{"formula": "clean GaAs(001) with the c(4×4)β reconstruction", "case": "reaction Bi(CH3)3(g) → Bi(CH3)2* + CH3* (dissociative adsorption) at the two atoms of one dimer (bare As and bare As), the block's central dimer, A_cell = 1.28 nm²", "xc": "rev-vdW-DF2//r²SCAN+rVV10", "remark": "not checked against measurements", "adsorption energy before reaction (negative if bound) [eV]": -0.37, "reaction energy (from the separated reactants to the product) [eV]": -0.69}
{"formula": "non-crystalline In–Ga–Zn oxide with [In]:[Ga]:[Zn] = 5:1:6", "case": "O atom (bonded to 2 In and 2 Zn; 2.70 Å from the defect) at an O vacancy with one H 2.7 Å away (charge -1; as H on metal; the missing O was bonded to 1 In, 1 Ga and 1 Zn; the metals nearest to the vacant site are Ga at 1.6 Å, Zn at 1.7 Å, In at 2.3 Å, Zn at 3.2 Å and Zn at 3.7 Å)", "xc": "HSE06 on r²SCAN geometries", "remark": "such values missed their lab check; a learned potential made the glass; it may ionize in a larger cell; metals trap two of the electrons, and in HSE06 such forms are almost never as stable as charge +1; the sign means little, as η is near 1", "quadrupole coupling C_Q of ¹⁷O [MHz]": 3.26}
{"formula": "dissociation of adsorbed PF into adsorbed F and P on Rh(100)", "xc": "optB88-vdW//rev-vdW-DF2", "remark": "the same calculation in rev-vdW-DF2 missed its lab check", "activation barrier from the adsorbed reactant [eV]": 1.33}
{"formula": "single arsenic vacancy near the interface of fully strained Al0.25Ga0.75As on (001)-oriented GaAs", "case": "depth in Al0.25Ga0.75As = 2.1 Å relative to interface 1, first-shell neighbours 1×Al, 3×Ga", "xc": "DFT-HSE06", "remark": "one site in one model; a metastable level; this method missed its lab check", "vertical level above valence band of GaAs (charge +1 to 0) [eV]": 1.13, "relaxation energy after the vertical transition (charge +1 to 0) [eV]": 0.45, "vertical level above valence band of GaAs (charge 0 to +1) [eV]": 0.25, "relaxation energy after the vertical transition (charge 0 to +1) [eV]": 0.43, "mass-weighted displacement ΔQ between the charge states (+1/0) [amu^½ Å]": 8.1}
{"formula": "rearranged form of bare monoclinic HfO2(001), then modified (O replaced by 2 F: 8.5 per nm²)", "case": "recoil ejection of HfF5 from the surface, kick along the outward normal to the group HfF5 as a whole with ligands that it shared with its neighbours, which has 1 Hf-O, 1 Hf-F and 5 F-Hf bonds to the surface and whose Hf lies 1.57 Å below the highest atom, 1.06 nm² cell at 0 K, one trajectory after a recoil of 9.425 eV, the departing fragment being the kicked atoms with any ligands that hung on them, less any that have broken away", "xc": "r²SCAN molecular dynamics", "remark": "may be off, as the trajectory didn't conserve energy well", "rise of the departing fragment (at 328.64 fs) [Å]": 3.50, "rise of the departing fragment (at 367.64 fs) [Å]": 4.02}
{"formula": "Al3InP4", "sg": "No. 215", "case": "substitutional barium impurity at the indium site, chemically ordered alloy", "xc": "r²SCAN with HSE06 band edges", "remark": "this method missed its lab check on levels", "zero phonon line (electron capture at charge 0) [eV]": 1.28, "relaxation energy (electron capture at charge 0) [eV]": 0.33, "mean phonon energy (electron capture at charge 0) [meV]": 24, "classical barrier to nonradiative capture (electron capture at charge 0) [eV]": 0.69, "emission width at 300 K (electron capture at charge 0) [eV]": 0.32}
{"formula": "amorphous In-Zn oxide (In:Zn = 5:1)", "case": "In atom (bonded to 5 O; 3.18 Å from the defect) at an O vacancy holding one H (charge -1; as H on metal; the missing O was bonded to 3 In; nearest metals In at 1.7 Å, In at 1.9 Å, In at 2.3 Å, Zn at 3.0 Å and In at 3.8 Å)", "xc": "HSE06 on r²SCAN geometries", "remark": "such values missed their lab check, which had only other elements; a learned potential made the glass; it may ionize in a larger cell; metals trap two of the electrons, and in HSE06 such forms are almost never as stable as charge +1", "quadrupole coupling C_Q of ¹¹⁵In [MHz]": 250}
{"formula": "amorphous SiO2 with 4.1 OH per nm²", "case": "band of the C-C stretch of CH3 bonded to C (mixed with the C-C stretch of CH2 bonded to C and Si; one mode per cell) at the reacting site after the step O-H* + Si(nPr)(OMe)3 → O-Si(nPr)(OMe)2* + MeOH, 1.5 nm² cell", "xc": "DFT-PBEsol", "remark": "not checked against measurements; one small patch, and a learned potential made the glass; another conformer than in r2SCAN+rVV10; the product may have lower forms; rough, from few k-points", "infrared intensity (per cell, summed over both in-plane directions) [km/mol]": 6.6}
{"formula": "aqueous Nb–N bond cleavage by H2O2 (O–O bond intact) in the NbO(OH)2-NHNbO(OH)2 cluster model of an oxidized niobium nitride surface", "case": "3 additional explicit H₂O, etchant at 1 mol L⁻¹, path starting with binding of the new group at the metal center", "xc": "r²SCAN-D4/SMD//B3LYP-D4", "remark": "this method missed its lab check; the change with temperature is unreliable; the metal has fewer neighbors than in many solids, so may react far more easily than its film; the metal may hold too few waters; ωB97M-V's barriers on metals are below measured ones; forms with a further bridge, which can be much lower, were left out", "log10 of the Eyring rate per bond in s⁻¹ (80 °C, 1 mol/L of etchant)": 12.1}
{"formula": "non-crystalline ZrO2 layer over a non-crystalline SiO2 underlayer", "case": "Si atom (bonded to 3 O at 1.63 to 1.68 Å and 1 Si at 2.58 Å; 1.4 Å from the defect's centre; 2.0 Å into the amorphous SiO2 from the interface) at an O vacancy (charge 0; 3.1 Å into the amorphous SiO2 from the interface) in a stack", "xc": "HSE06 ΔSCF", "remark": "atoms' shifts narrowly missed their lab check; one small model of the interface; the frozen core made Si's shifts 12% too large in test molecules", "core-level Si 2p binding-energy shift (relative to the same atom without the defect) [eV]": -0.74}
{"formula": "gaseous AsH(OiPr)2", "case": "name: diisopropoxyarsine", "xc": "binary-encounter-Bethe (BEB) theory on Hartree-Fock orbitals with an ωB97M-V threshold", "remark": "not checked against measurements", "total electron-impact ionization cross section at 70 eV [Å²]": 21.9, "total electron-impact ionization cross section at 100 eV [Å²]": 21.6, "total electron-impact ionization cross section at 200 eV [Å²]": 17.4, "total electron-impact ionization cross section at 500 eV [Å²]": 10.3, "total electron-impact ionization cross section at 1000 eV [Å²]": 6.28}
{"formula": "Nb4N3", "sg": "I4/mmm", "case": "Cr migration by the vacancy mechanism, on Nb's site, paired with a vacancy of Nb", "xc": "PBEsol on r²SCAN geometries", "remark": "not checked against measurements; activation energies built on it missed their lab check", "migration barrier (within the (001) plane) [eV]": 3.13, "upper bound on the migration barrier (in all three dimensions) [eV]": 4.02, "top of the highest hop in which the guest moves (above the lowest guest-vacancy pair) [eV]": 1.99}